Computed values

According to PBEsol, trigonal RbKCsRhH6 (P3m1, #156) has a cell volume per atom of 22.3 Å3/atom.

According to BEEF-vdW, tetragonal TaAu (P4/mmm, #123) has an electronic density of states near the Fermi level (within about 0.4 eV) of 0.802 states/eV per atom and a maximum phonon frequency at Γ (simulation cell) of 157.8 cm-1.

At the PBEsol level, monoclinic Cd4Zn2SeS3Te2 (C2, #5) (ε_biax = -1.5% in the (001) plane) shows a lowest q = 0 optical phonon frequency ν_opt (minus sign if imaginary) of 33.41 cm-1.

According to r2SCAN, tetragonal RbAlSe2 (I4/mcm, #140) has a ΔHf of -1.32 eV per atom.

According to MACE-MPA-0 (machine-learned potential), KNa2POS3 (Cm) (+4.5% biaxial strain in the (001) plane, other dimensions held) has a strain-induced change in total energy of 12.85 meV per atom and an average of the two in-plane principal stresses (tension taken as positive) of 1.799 GPa.

At the r2SCAN level, rhombohedral CdZn3O4 (R-3m, #166) shows a cell volume per atom of 10.6 Å3/atom.

At the PBEsol level, monoclinic Li2CuVS3Se (Cm, #8) shows a static dielectric constant κ of 5.3.

At the WC level, trigonal MgZn3Se3Te (P3m1, #156) shows a calculated band gap Eg of 0.51 eV.

According to PET-OMAD-S (machine-learned potential), orthorhombic TaNbMo6 (Amm2, #38) has a GH of 81.94 GPa, a VRH Young's modulus of 220.4 GPa, a νH of 0.345, an aggregate compressional wave velocity VP of 5.568 km/s, a transverse sound velocity vt of the polycrystalline aggregate of 2.710 km/s and an elastic Debye temperature θD of 361.2 K.

At the vdW-DF2 level, 1T-platinum(IV) selenide (P-3m1, #164) (+1.5% uniaxial strain parallel to [11-20]) (remark: without LO-TO splitting) shows a highest-frequency Γ mode without LO–TO splitting of 196 cm-1.

At the PBEsol level, rhombohedral Lu4S (R-3m, #166) (remark: without LO-TO splitting) shows a highest-frequency Γ mode without LO–TO splitting of 311 cm-1.

At the PET-MAD-S 1.6 (machine-learned potential) level, orthorhombic Nb6CN5 (Amm2, #38) shows a lowest q = 0 optical phonon frequency ν_opt (minus sign if imaginary) of 196.4 cm-1.

According to RS-DDH, rhombohedral In5Ga2P5As2 (R3m, #160) (ε_biax = +1.5% in the (0001) plane) has a calculated band gap Eg of 0.64 eV.

At the r2SCAN level, tetragonal LuBiV2O8 (I-4, #82) shows a GH of 59.21 GPa, a VRH Young's modulus of 157.3 GPa, a stiffness matrix element C11 of 247.8 GPa, a stiffness matrix element C12 of 127.6 GPa and a stiffness matrix element C13 of 105.5 GPa.

At the r2SCAN+SOC level, rhombohedral Sn7Si (R3m, #160) shows an electronic density of states near the Fermi level (within about 0.2 eV) of 0.041 states/eV per atom.

At the PBEsol level, trigonal RbNaZn2P2 (P-3m1, #164) (remark: without LO-TO splitting) shows a highest-frequency Γ mode without LO–TO splitting of 331 cm-1.

According to PBEsol, monoclinic molybdenum diarsenide (C2/m, #12) (+4.5% uniaxial strain parallel to [001]) has a calculated band gap Eg of 0.00 eV. As measured, unstrained MoAs2 (C2/m) has a band gap of 0 eV (a metal, no gap).

At the PBEsol level, hexagonal CdTa3B8 (P6/mmm, #191) shows a lowest q = 0 optical phonon frequency ν_opt (minus sign if imaginary) of -66.29 cm-1.

At the PBEsol+U level, orthorhombic gallium orthovanadate (Cmcm, #63) shows a hole effective mass (harmonic mean over directions) of 1.762 mₑ, a GH of 58.29 GPa, a VRH Young's modulus of 147.2 GPa, a maximum phonon frequency at Γ (simulation cell) of 942.9 cm-1, a νH of 0.262 and an aggregate compressional wave velocity VP of 6.384 km/s.

According to PBEsol, cupric molybdate-III (P-1, #2) (ε_biax = -4.5% in the (010) plane) (remark: not the ground state; doubtful) has an average of the two in-plane principal stresses (tension taken as positive) of -9.391 GPa.

At the SG4 level, monoclinic Cs2LaBiTe4 (P2/m, #10) shows a hole effective mass (harmonic mean over directions) of 0.561 mₑ.

According to r2SCAN, monoclinic MgCdSeS (Pc, #7) has a hole effective mass (harmonic mean over directions) of 0.615 mₑ, a maximum phonon frequency at Γ (simulation cell) of 336.0 cm-1 and an E_mix (ref. MgCdSe2 and MgCdS2, both Pc) of 20.33 meV per atom.

According to LDA, wurtzite CdSe (P63mc) (-0.75% uniaxial strain along [11-20]) has a strain-induced change in total energy of 0.222 meV per atom and a uniaxial stress (tension positive) of -0.344 GPa.

According to WC, rhombohedral RbYSe2 (R-3m, #166) has a calculated smallest valence-to-conduction band gap at the same k-point of 2.579 eV.

According to evGW0@PBEsol, tetragonal BaScSiF (P4/nmm, #129) has a calculated band gap Eg of 1.78 eV.

According to PBEsol, rhombohedral Pd3WSe5 (R3, #146) (remark: without LO-TO splitting) has a highest-frequency Γ mode without LO–TO splitting of 249 cm-1.

According to HSE12+SOC, LaCuZnGa2 (I-4m2) has a cell volume per atom of 19.3 Å3/atom.

According to LDA, tetragonal MgCd2S3 (I-4m2, #119) (+0.5% uniaxial strain parallel to [001]) has a cell volume per atom of 23.1 Å3/atom.

At the HSE06 level, tetragonal TiRu2Al3 (P4/mmm, #123) shows a ΔHf of -0.73 eV per atom.

At the r2SCAN level, orthorhombic Ru2PtAl3 (Cmmm, #65) shows a cell volume per atom of 13.5 Å3/atom.

At the r2SCAN level, orthorhombic InTeS (Cmcm, #63) (at a pressure of 4.5 GPa) (remark: without LO-TO splitting) shows a highest-frequency Γ mode without LO–TO splitting of 264 cm-1.

According to MACE-MPA-0 (machine-learned potential), monoclinic NaGaSe2O8 (C2/m, #12) has a lowest q = 0 optical phonon frequency ν_opt (minus sign if imaginary) of 61.64 cm-1.